Calculated properties

v2-sregTM run on AuMoZr2 (No. 123) finished: density of states within about 0.4 eV of the Fermi energy = 0.793 states/eV per atom
optB88-vdW run on HfTa4Nb2C7 (P-1), neutral Hf-on-Nb antisite, 28-atom cell finished: density of states within about 0.4 eV of the Fermi energy = 0.295 states/eV per atom
DFT (LDA) run on hcp nickel (No. 194), Ir_Ni center, 1 in 36 finished: density of states within about 0.4 eV of the Fermi energy = 1.709 states/eV per atom, spin polarization around the Fermi energy = -58.33 %, largest local spin magnetic moment μ_spin = 0.648 Bohr magnetons
DFT-r2SCAN run on ZnPd14As (No. 38), V_Pd (q = 0) center (site 6 of 7), 32-atom cell finished: density of states within about 0.4 eV of the Fermi energy = 1.062 states/eV per atom
r²SCAN+SOC run on GaLa3O (No. 123), H_i (q = 0) center, 25-atom cell finished: density of states within about 0.4 eV of the Fermi energy = 0.791 states/eV per atom
optB88-vdW run on NbMoSe4, sheet finished: density of states within about 0.4 eV of the Fermi energy = 0.559 states/eV per atom
DFT-PBEsol run on MnZr6Si2 (No. 157), V_Si (q = 0) center, 27-atom cell finished: density of states within about 0.4 eV of the Fermi energy = 1.058 states/eV per atom
vdW-DF run on theta-tantalum nitride, Nb_Ta center, 12.5% Nb finished: density of states within about 0.4 eV of the Fermi energy = 0.068 states/eV per atom
DFT-PBEsol run on TaMoRh3Co3 (P-6m2), neutral H interstitial, 24-atom cell (remark: doubtful: the result may have an error that comes from the set-up or the analysis) finished: density of states within about 0.4 eV of the Fermi energy = 0.805 states/eV per atom
HISS run on O3-MoLiO2, Li_Mo (q = 0) center, 28-atom cell finished: density of states within about 0.4 eV of the Fermi energy = 0.117 states/eV per atom
DFT-PBEsol run on AlNiPdTi (No. 216), V_Ni (q = 0) center, 32-atom cell finished: density of states within about 0.4 eV of the Fermi energy = 0.778 states/eV per atom
DFT-PBEsol run on MoNb4HfN6 (No. 146), C_N center (site 1 of 2), 1 in 24 finished: density of states within about 0.4 eV of the Fermi energy = 0.239 states/eV per atom
DFT-r2SCAN run on FeHf2Si2 (No. 12) finished: density of states within about 0.4 eV of the Fermi energy = 0.497 states/eV per atom
MS1 run on ScHfIrRh (F-43m) finished: density of states within about 0.4 eV of the Fermi energy = 0.618 states/eV per atom
DFT-PBEsol run on VTiO4 (No. 19) finished: density of states within about 0.4 eV of the Fermi energy = 0.318 states/eV per atom, spin polarization around the Fermi energy = 79.95 %, largest local spin magnetic moment μ_spin = 0.803 Bohr magnetons, TiO2–VO2 mixing energy (Pbca endmembers as reference) = 14.31 meV/atom
DFT-PBEsol run on SnGe6 (No. 44), As_Ge center (site 2 of 7), 1 in 24 (remark: doubtful: it relaxed to a cell whose proportions differ from the given one's by over 8%) finished: density of states within about 0.4 eV of the Fermi energy = 0.162 states/eV per atom
DFT-r2SCAN run on Pt5W (No. 65) finished: density of states within about 0.4 eV of the Fermi energy = 0.840 states/eV per atom
DFT-PBEsol run on B1 hafnium nitride, Mg_Hf center, 1 in 27 finished: density of states within about 0.4 eV of the Fermi energy = 0.261 states/eV per atom
DFT-r2SCAN run on AlGa2Pd4Ca (No. 166) (remark: doubtful) finished: density of states within about 0.4 eV of the Fermi energy = 0.336 states/eV per atom
DFT-PBEsol run on Ca4Ni (R-3m), Cu substituting for Ni, 1 in 7 finished: density of states within about 0.4 eV of the Fermi energy = 0.727 states/eV per atom
vdW-DF3-opt1 run on Al4Ga2N3As3 (No. 156), Hg_Al center (next to 4 As), 1 in 12 finished: density of states within about 0.4 eV of the Fermi energy = 0.137 states/eV per atom
optB88-vdW run on Al2Cu3CoTi2 (No. 6) finished: density of states within about 0.4 eV of the Fermi energy = 0.711 states/eV per atom
DFT-PBEsol run on Rb2TcCl6 (Fm-3m), neutral Cl vacancy, 36-atom cell finished: density of states within about 0.4 eV of the Fermi energy = 0.862 states/eV per atom
DFT-r2SCAN run on InZnFe6N2 (No. 225), C_i (q = 0) center, 40-atom cell finished: density of states within about 0.4 eV of the Fermi energy = 0.605 states/eV per atom, spin polarization around the Fermi energy = -58.68 %, net μ_spin per cell = 50.33 Bohr magnetons, largest local spin magnetic moment μ_spin = 2.313 Bohr magnetons